First-principles data

C16H12FNO3 (P-1) by r²SCAN+rVV10 => energy separation ΔE to the next valence band 0.36 eV